| Compound | Method | Remark | Thermochemical threshold at 0 K [eV] |
|---|---|---|---|
| the gas-phase dissociative ionization e⁻ + As(NH2)(OtBu)2 → As(OtBu)2 + NH2⁺ + 2 e⁻ | r2SCAN-D4//ωB97X-D3(BJ) | not checked against measurements | 13.99 |
| gas-phase dissociative ionization e⁻ + MgCp(iPr) → MgCp⁺ + iPr + 2 e⁻ | PBE0-D3(BJ)//ωB97X-D3(BJ) | not checked against measurements | 8.65 |